DFT results

TeS$_{2}$ (space group C2, No. 5), 2D form, 4-layer
functional: rev-vdW-DF2
electron affinity: 4.31 eV

GeO (space group Imm2, No. 44), 2D form, 4-layer
functional: rVV10
electron affinity: 3.32 eV

(110) RbAlS$_{2}$ surface (space group Ama2, No. 40), slab thickness = 5.2 Å
functional: N12
electron affinity: 2.18 eV

(100) Sr$_{2}$HfS$_{4}$ surface (space group Pbam, No. 55), slab thickness = 18.2 Å
functional: HSE12s+SOC
electron affinity: 3.33 eV

Cd5ZnSe6 (space group P31m), (10-10) surface, 6.4 Å film
functional: LDA
electron affinity: 4.37 eV

ZnGeN2 (space group I-42d), (110) surface, 4.8 Å film
functional: PBEsol
electron affinity: 4.48 eV

TlCdSbBr6 (space group P312), (11-20) surface, 14.3 Å film
functional: r2SCAN
electron affinity: 3.57 eV

Ca2ZnNAs (space group P21/m), (100) surface, 12.7 Å film
functional: r2SCAN
electron affinity: 1.55 eV

(010) ScPb$_{2}$BiO$_{6}$ surface (space group P2$_{1}$/c, No. 14), slab thickness = 8.8 Å
functional: PBEsol
electron affinity: 4.96 eV

(100) ScCuSSe surface (space group C2/m, No. 12), slab thickness = 18.6 Å
functional: vdW-DF3-opt1
electron affinity: 4.14 eV

BiSbSeTe$_{2}$ (space group R3m, No. 160), 2D form, 3-layer
functional: rev-vdW-DF2
remark: doubtful
electron affinity: 5.13 eV

(110) ferroelectric orthorhombic ZrO$_{2}$ surface, slab thickness = 3.6 Å
functional: PBEsol
electron affinity: 2.48 eV
lab value: ZrO2 (phase not stated): electron affinity 2.5 eV